1. SrHf7C8 (space group P4/mmm), two solute atoms far from each other: MS1 electronic density of states near the Fermi level (within about 0.4 eV) 0.272 states/eV per atom